Formula, Space group, System, Theory, Remark, Result, experiment
magnesium vanadium sulfide MgVS2, P4/mmm, -, hybrid DFT (HSE06), -, calculated energy band gap 2.67 eV, -
Se16S2, P-1, -, DFT (r2SCAN), -, shear modulus 5 GPa; modulus of elasticity 14 GPa, -
Hf2GeSiTe2(010), Pccm, -, DFT (r2SCAN), -, γ_surf 0.06 J/m², -
lithium metatitanate (Li2TiO3), C2/c, -, r2SCAN+U, -, formation enthalpy -2.87 eV atom⁻¹, "Li2TiO3 (A): formation enthalpy = -1670.7 kJ/mol, or -2.8859 eV/atom (298 K)"
CoIrSb6, C2/m, "temperature: 300, grain: 50", "Boltzmann equation in PET-MAD, on a structure that the potential relaxed and DFT didn't", -, "wave-like tunneling fraction of κ_L at 300 K from the Boltzmann transport equation with a machine learning potential 0.53 %; 4-phonon scattering normalised by total scattering for heat-transporting modes at 300 K (phonon Boltzmann equation, MLFF) 2.7 %; Λ at κ_cum/κ_L = 0.5 (MLP-based phonon BTE, 300 K) 262.9 nm; a-axis lattice thermal conductivity at 300 K (BTE, machine-learned potential) 13.01 W m⁻¹ K⁻¹; lattice thermal conductivity along the b axis at 300 K from the Boltzmann transport equation with a machine-learning potential 12.66 W m⁻¹ K⁻¹; lattice thermal conductivity along [001] at 300 K obtained by solving the BTE with MLIP force constants 13.40 W m⁻¹ K⁻¹", -
orthorhombic VCaO3, -, -, DFT (r2SCAN), -, mean atomic volume 10.7 Å³/atom, -
Cr3V3GeSi, Ia-3, -, DFT (r2SCAN), -, direction-averaged CLTE at 300 K (full QHA with r2SCAN) 7.4 ppm/K; percentage of the positive CTE contribution offset by negative-Grüneisen modes at 300 K (r2SCAN) 0.00 %, -
scandium oxysulfide (Sc2O2S), P6_3/mmc, -, DFT (r2SCAN), -, volumetric mass density 3.78 g/cm3; E_hull (compound itself excluded from the hull) -34 meV/atom; E_coh 6.68 eV atom⁻¹, -
Cs4ZnBeSn2Te8, Cc, -, Boltzmann equation in r2SCAN+rVV10, -, "proportion of κ_lat due to interband phonon tunnelling at 300 K (r2SCAN with vdW interactions) 42 %; lattice thermal conductivity anisotropy ratio κ_max/κ_min at 300 K (BTE, r2SCAN) 1.77; 300 K lattice thermal conductivity (LTC) in the lowest-κ direction from r2SCAN Boltzmann transport calculations 0.20 W m⁻¹ K⁻¹; mean relative phonon linewidth at 300 K (dispersion-corrected r2SCAN) 4.9 %; average κ_L at 300 K (BTE, r2SCAN) 0.29 W m⁻¹ K⁻¹", -
scandium molybdenum nitride Sc7MoN8, P4/mmm, -, DFT-PBEsol, -, net magnetic moment μ 0.00 Bohr magnetons per atom, -
MgPb3Se2S2, I4/mmm, -, r2SCAN+rVV10, with spin-orbit coupling, E_hull (compound itself excluded from the hull) 111 meV/atom, -
dicalcium plumbide (Ca2Pb), Pnma, "temperature: 600, bands: hse06, carriers: electrons, doping: 19", perturbation theory (r2SCAN), -, electronic relative permittivity ε_el provided to AMSET 15.8, -
As2Te2Se, R-3m, "temperature: 600, bands: hse06, carriers: holes, doping: 19", r2SCAN's bands fitted to HSE06's (with spin-orbit coupling), -, E_g used (HSE06+SOC) 0.62 eV, -
K4Sr3BiC4O12SF3, Pmm2, -, rev-vdW-DF2, -, E_hull (compound itself excluded from the hull) 38 meV/atom, -
In5Se2S4, R-3m, -, r2SCAN+rVV10, -, net magnetic moment μ 0.00 Bohr magnetons per atom, -
InAl2Sb3, P3m1, -, r2SCAN+rVV10, -, shear modulus 28 GPa; modulus of elasticity 72 GPa, -
WBO4, I41/amd, -, DFT (r2SCAN), -, net magnetic moment μ 0.00 Bohr magnetons per atom, -
LaHSe, P6_3/mmc, -, r2SCANh, -, formation enthalpy -1.82 eV atom⁻¹, -
CaPbZr2O6, Pmc21, -, hybrid DFT (HSE06), -, calculated energy band gap 4.46 eV, -
tetrafluorophosphorane (PHF4), Pnma, -, r2SCAN+rVV10, -, mean atomic volume 11.8 Å³/atom, -
germanium monoxide (GeO), P2_12_12_1, (110) surface, DFT (r2SCAN), -, γ_surf 0.30 J/m², -
RhTeI, R3m, -, HSE06+D3, -, net magnetic moment μ 0.00 Bohr magnetons per atom, -
ZnAl2O4 spinel, Fd-3m, temperature: 300, hybrid DFT (HSE06), -, "lattice thermal cond. κ_latt ∥ c (T = 300 K, HSE06, Boltzmann eq.) 29.38 W m⁻¹ K⁻¹", "thermal conductivity = 27.3 W/(m K) (ceramic, 97.0% dense, xenon flash)"
Be4HgTeSe3, R3m, temperature: 300, "Boltzmann equation in PET-MAD, on a structure that the potential relaxed and DFT didn't", -, "wave-like tunneling fraction of κ_L at 300 K from the Boltzmann transport equation with a machine learning potential 0.50 %; 4-phonon scattering normalised by total scattering for heat-transporting modes at 300 K (phonon Boltzmann equation, MLFF) 8.8 %; Λ at κ_cum/κ_L = 0.5 (MLP-based phonon BTE, 300 K) 42.5 nm; a-axis lattice thermal conductivity at 300 K (BTE, machine-learned potential) 19.41 W m⁻¹ K⁻¹; lattice thermal conductivity along the b axis at 300 K from the Boltzmann transport equation with a machine-learning potential 19.41 W m⁻¹ K⁻¹; lattice thermal conductivity along [001] at 300 K obtained by solving the BTE with MLIP force constants 3.75 W m⁻¹ K⁻¹", -